compound; symmetry; theory; remark; result
cubic BeS (110) on top of half-Heusler LiZnN (110); -; r2SCAN+rVV10; -; "W_sep 2.38 J/m2; closest atomic contact across the interface 1.68 Å; interface dipole barrier 2.24 eV"
TaSi2/CdS (000-1); -; r2SCAN with HSE06 band edges; "this method failed a lab check: a barrier's change between two contacts on one III–V crystal; this method failed a lab check: a barrier's change between two nitrides or other such compounds on Si or Ge"; "φ_Bn 0.195 eV; φ_Bp 1.97 eV"
tetragonal Ba2CuO2Se; P4/mmm, tetragonal; HSE06; -; theoretical band gap E_g 1.3 eV
hexagonal GaN (0001)A on top of hexagonal MoS2 (0001); -; r2SCAN+rVV10; -; "W_sep 0.634 J/m2; closest atomic contact across the interface 1.59 Å; interface dipole barrier -0.0430 eV"